Computed values

α-quartz silica (P3_221, trigonal), F-vacancy pair (F_O–V_O), in its lowest form at each charge | HSE (remark: not checked against measurements) | change in charged-state formation energy at E_F = VBM, q = -1, hydrostatic ΔV/V = -1.5% -53 meV | change in charged-state formation energy at E_F = VBM, q = -1, hydrostatic ΔV/V = +1.5% 64 meV | strain-induced shift in formation energy under -2% in-plane biaxial strain on (001), q = -1, E_F = E_VBM -84 meV | strain-induced shift in formation energy under +2% in-plane biaxial strain on (001), q = -1, E_F = E_VBM 182 meV | formation enthalpy change of the defect in charge state -1 with uniaxial loading along [100] to -1% strain, preferred orientation, Fermi energy at the valence-band edge -53 meV | formation enthalpy change of the defect in charge state -1 with uniaxial loading along [100] to +1% strain, preferred orientation, Fermi energy at the valence-band edge 1 meV
monoclinic hafnium oxide (P2_1/c, monoclinic), Se incorporated on the O sublattice (Se_O), in its lowest form at each charge | HSE (remark: the supercell may bias an open shell's anisotropy; not checked against measurements) | change in charged-state formation energy at E_F = VBM, q = -1, hydrostatic ΔV/V = -1.5% 179 meV | change in charged-state formation energy at E_F = VBM, q = -1, hydrostatic ΔV/V = +1.5% -185 meV | strain-induced shift in formation energy under -2% in-plane biaxial strain on (001), q = -1, E_F = E_VBM 824 meV | strain-induced shift in formation energy under +2% in-plane biaxial strain on (001), q = -1, E_F = E_VBM -728 meV | strain-induced shift in formation energy for charge state q = -1 with E_F at the valence band maximum, uniaxial stress along [100], ε = -1% 83 meV | strain-induced shift in formation energy for charge state q = -1 with E_F at the valence band maximum, uniaxial stress along [100], ε = +1% -91 meV